formula, space group, theory, net spin moment [μ_B/atom]
Na3NbO4, P63mc, r2SCAN meta-GGA, 0.0
Ag3PF6, P-31m, r2SCAN+rVV10, 0.0